Calculated properties

dysprosium oxysulfate (Dy2O2(SO4)) (space group C2/c, no. 15) was studied in r2SCAN (remark: 4f levels left out), where its ΔE_hull equals 0.0 meV per atom and its density ρ equals 7.16 g/cm^3.
YSnF7 (space group P21, no. 4) was studied in r2SCAN, where its ΔE_hull equals 8 meV per atom, its cohesion energy equals 5.01 eV per atom, its density ρ equals 4.21 g/cm^3 and its formation energy with SOC equals -3.507 eV per atom.
Within r2SCAN+rVV10, NaBa3TaS6 (space group R-3c) is found to have a ΔE_hull of 0.0 meV per atom, a cohesion energy of 5.13 eV per atom, a density ρ of 4.67 g/cm^3 and a formation energy with SOC of -1.985 eV per atom.
Within r2SCAN, SrVTeO6 (space group P312, no. 149) is found to have a ΔE_hull of 22 meV per atom, a cohesion energy of 5.09 eV per atom, a density ρ of 4.87 g/cm^3 and a formation energy with SOC of -2.219 eV per atom.
Within r2SCAN, Ba2NdSbO6 (space group R-3, no. 148) (remark: 4f levels left out) is found to have a ΔE_hull of 0.0 meV per atom, a density ρ of 6.68 g/cm^3 and a formation energy with SOC of -2.849 eV per atom.
Li3Ba2NbN4 (space group C2/c, no. 15) was studied in r2SCAN, where its ΔE_hull equals 4 meV per atom, its cohesion energy equals 4.43 eV per atom and its density ρ equals 4.79 g/cm^3.
Na2Fe(SO4)F3 (space group P21/m, no. 11) was studied in r2SCAN+U, where its ΔE_hull equals 3 meV per atom and its density ρ equals 3.12 g/cm^3.
ZnAlF5 (space group Immm) was studied in r2SCAN, where its ΔE_hull equals 43 meV per atom, its cohesion energy equals 4.63 eV per atom and its density ρ equals 3.87 g/cm^3.